Calculated properties

Crystal  Space group  Case  Theory  Average nearest-neighbor distance ⟨dNN⟩ [Å]  Vertical distance between the film's topmost and bottommost nuclei [Å]  Separation of the closest pair of atoms [Å]
ordered GaP0.5As0.5  Pmn21  (100) slab, 7.9 Å thick film  PBEsol  2.359  6.513  2.324
NiAs-type platinum monobismuthide  -  (10-10) slab, 3.8 Å thick film  PBEsol  2.767  2.142  2.742
Co1 Ge1 Pd1 Si1  P21  (100) slab, 4.7 Å thick film  PBEsol  2.328  2.977  2.273
Ge2 Ni1 Pt1 Ti2  R3m  (11-20) slab, 4.1 Å thick film  PBEsol  2.352  2.185  2.232